Computed values

We ran HSE06-D3(BJ)//r2SCAN+rVV10 on MoO2Cl2 adsorbed on a full inhibitor layer of pinacolborane (bound by HBpin + H* → BC6H12O2* + H2; 2.8 per nm²) on a-SiO2 slab with 4.1 surface OH per nm² (supercell area of 1.45 nm²) (remark: not checked against measurements; one patch of a glass that a learned potential made; the reference layer relaxed to a lower form; the slab has a lower form) and found that its molecular E_ads, negative for exothermic adsorption is -0.54 eV.